First-principles data

Within mBEEF, RuRhNi2Cu8 in I4/mmm (remark: doubtful: it includes the strain energy of another functional's geometry) is found to have an energy of mixing from RhNiCu4 and RuNiCu4 in the P4/mmm structure of 5.418 meV/atom.